Simulation summary

Compound, Space group, Theory, Result
C12H16Br2CuN2O3, P-1, r²SCAN+rVV10, n-type DOS effective mass 19 m_e; CB effective density of states at 300 K 2e+21 cm⁻³; separation between the lowest conduction band and the next one of the same spin 0.00 eV; hole density-of-states effective mass 13 m_e; hole effective density of states (Nv) at 300 K 1.1e+21 cm⁻³; splitting between the top valence band and the next same-spin band 0.05 eV
Pb4GeS5, I4, r²SCAN+rVV10, n-type DOS effective mass 0.67 m_e; CB effective density of states at 300 K 1.4e+19 cm⁻³; E_CB2 − E_CB1 0.71 eV; m_h 0.25 m_e; hole density-of-states effective mass 0.62 m_e; hole effective density of states (Nv) at 300 K 1.2e+19 cm⁻³
Fe2InSnO6, P1, r²SCAN+U, n-type DOS effective mass 0.22 m_e; CB effective density of states at 300 K 2.6e+18 cm⁻³; separation between the lowest conduction band and the next one of the same spin 0.26 eV; energy offset to the CBM of the other spin channel 0.06 eV; m_h 25 m_e; hole density-of-states effective mass 14 m_e
Cs2KAsO4, P2_1/m, r²SCAN, n-type DOS effective mass 0.43 m_e; CB effective density of states at 300 K 7.1e+18 cm⁻³; E_CB2 − E_CB1 1.46 eV; m_h 18 m_e; hole density-of-states effective mass 21 m_e; hole effective density of states (Nv) at 300 K 2.5e+21 cm⁻³
Ca2YNbO6, P21/c, r²SCAN, n-type DOS effective mass 1.2 m_e; CB effective density of states at 300 K 3.3e+19 cm⁻³; E_CB2 − E_CB1 0.07 eV; m_h 4.3 m_e; hole density-of-states effective mass 8.9 m_e; hole effective density of states (Nv) at 300 K 6.7e+20 cm⁻³
Cs3Rb2TlBr6, C2/m, r²SCAN+rVV10, n-type DOS effective mass 1.3 m_e; CB effective density of states at 300 K 3.7e+19 cm⁻³; E_CB2 − E_CB1 0.54 eV; m_h 3.9 m_e; hole density-of-states effective mass 5.3 m_e; hole effective density of states (Nv) at 300 K 3.1e+20 cm⁻³
C30H32N2O8, P-1, r²SCAN+rVV10, n-type DOS effective mass 13 m_e; CB effective density of states at 300 K 1.2e+21 cm⁻³; E_CB2 − E_CB1 0.83 eV; m_h 8.3 m_e; hole density-of-states effective mass 9.8 m_e; hole effective density of states (Nv) at 300 K 7.7e+20 cm⁻³
Cs3KSb2O5, Cm, r²SCAN+rVV10, n-type DOS effective mass 1.3 m_e; CB effective density of states at 300 K 3.6e+19 cm⁻³; E_CB2 − E_CB1 0.18 eV; m_h 2.2 m_e; hole density-of-states effective mass 2.1 m_e; hole effective density of states (Nv) at 300 K 7.5e+19 cm⁻³
Na3Pb2PaTe6, C2/m, r²SCAN+rVV10, n-type DOS effective mass 25 m_e; CB effective density of states at 300 K 3.2e+21 cm⁻³; E_CB2 − E_CB1 0.09 eV; m_h 0.60 m_e; hole density-of-states effective mass 1.4 m_e; hole effective density of states (Nv) at 300 K 4.1e+19 cm⁻³
pyrochlore Lu2Ge2O7, -, r²SCAN, n-type DOS effective mass 0.33 m_e; CB effective density of states at 300 K 4.8e+18 cm⁻³; E_CB2 − E_CB1 1.51 eV; m_h 2.2 m_e; hole density-of-states effective mass 9.3 m_e; hole effective density of states (Nv) at 300 K 7.1e+20 cm⁻³
MgSO3, R-3, r²SCAN, n-type DOS effective mass 11 m_e; CB effective density of states at 300 K 9.4e+20 cm⁻³; E_CB2 − E_CB1 0.38 eV; m_h 5.7 m_e; hole density-of-states effective mass 10 m_e; hole effective density of states (Nv) at 300 K 8.1e+20 cm⁻³
HgN3, P2_1/c, r²SCAN+rVV10, n-type DOS effective mass 1.8 m_e; CB effective density of states at 300 K 6.1e+19 cm⁻³; E_CB2 − E_CB1 0.13 eV; m_h 0.84 m_e; hole density-of-states effective mass 1.8 m_e; hole effective density of states (Nv) at 300 K 5.8e+19 cm⁻³
C13H9F2NO, P-1, r²SCAN+rVV10, n-type DOS effective mass 11 m_e; CB effective density of states at 300 K 9.4e+20 cm⁻³; E_CB2 − E_CB1 0.00 eV; m_h 7.7 m_e; hole density-of-states effective mass 6.5 m_e; hole effective density of states (Nv) at 300 K 4.2e+20 cm⁻³
SiSeS, Cmmm, r²SCAN+rVV10, n-type DOS effective mass 0.71 m_e; CB effective density of states at 300 K 1.5e+19 cm⁻³; E_CB2 − E_CB1 0.57 eV; m_h 1.3 m_e; hole density-of-states effective mass 5.7 m_e; hole effective density of states (Nv) at 300 K 3.4e+20 cm⁻³
RbMnI2Cl, P4/mmm, r²SCAN+U+rVV10, n-type DOS effective mass 0.31 m_e; CB effective density of states at 300 K 4.3e+18 cm⁻³; separation between the lowest conduction band and the next one of the same spin 0.75 eV; m_h 0.95 m_e; hole density-of-states effective mass 1.4 m_e; hole effective density of states (Nv) at 300 K 4.3e+19 cm⁻³
K2RhO2F, P-3m1, r²SCAN, n-type DOS effective mass 21 m_e; CB effective density of states at 300 K 2.5e+21 cm⁻³; E_CB2 − E_CB1 0.59 eV; m_h 7.6 m_e; hole density-of-states effective mass 15 m_e; hole effective density of states (Nv) at 300 K 1.5e+21 cm⁻³
SrHg(SeO3)2, R-3, r²SCAN, n-type DOS effective mass 1.9 m_e; CB effective density of states at 300 K 6.5e+19 cm⁻³; E_CB2 − E_CB1 2.31 eV; m_h 2.2 m_e; hole density-of-states effective mass 2.9 m_e; hole effective density of states (Nv) at 300 K 1.3e+20 cm⁻³
C15H12N2O4, P-1, r²SCAN+rVV10, n-type DOS effective mass 12 m_e; CB effective density of states at 300 K 1.1e+21 cm⁻³; E_CB2 − E_CB1 0.09 eV; m_h 25 m_e; hole density-of-states effective mass 9.3 m_e; hole effective density of states (Nv) at 300 K 7.1e+20 cm⁻³
Tl2InBr3, R-3c, r²SCAN+rVV10, n-type DOS effective mass 0.75 m_e; CB effective density of states at 300 K 1.6e+19 cm⁻³; E_CB2 − E_CB1 0.56 eV; m_h 0.39 m_e; hole density-of-states effective mass 0.39 m_e; hole effective density of states (Nv) at 300 K 6.1e+18 cm⁻³
LiNiPaO4, Imma, r²SCAN+U, n-type DOS effective mass 21 m_e; CB effective density of states at 300 K 2.5e+21 cm⁻³; separation between the lowest conduction band and the next one of the same spin 0.00 eV; m_h 3.1 m_e; hole density-of-states effective mass 3.3 m_e; hole effective density of states (Nv) at 300 K 1.5e+20 cm⁻³
ZnCr(BO3)2, R-3, r²SCAN+U, n-type DOS effective mass 1.0 m_e; CB effective density of states at 300 K 2.7e+19 cm⁻³; separation between the lowest conduction band and the next one of the same spin 3.40 eV; energy offset to the CBM of the other spin channel 2.25 eV; m_h 3.4 m_e; hole density-of-states effective mass 6.4 m_e
Sc4OsCl4, C2/c, r²SCAN, n-type DOS effective mass 5.5 m_e; CB effective density of states at 300 K 3.3e+20 cm⁻³; E_CB2 − E_CB1 0.01 eV; m_h 3.6 m_e; hole density-of-states effective mass 8.0 m_e; hole effective density of states (Nv) at 300 K 5.7e+20 cm⁻³
TlAtBr2, R-3m, r²SCAN+rVV10, n-type DOS effective mass 1.6 m_e; CB effective density of states at 300 K 5.1e+19 cm⁻³; E_CB2 − E_CB1 2.85 eV; m_h 2.5 m_e; hole density-of-states effective mass 5.9 m_e; hole effective density of states (Nv) at 300 K 3.6e+20 cm⁻³
Rb3Sr(PO4)2, C2/m, r²SCAN, n-type DOS effective mass 2.1 m_e; CB effective density of states at 300 K 7.5e+19 cm⁻³; m_h 7.4 m_e; hole density-of-states effective mass 9.8 m_e; hole effective density of states (Nv) at 300 K 7.6e+20 cm⁻³; splitting between the top valence band and the next same-spin band 0.02 eV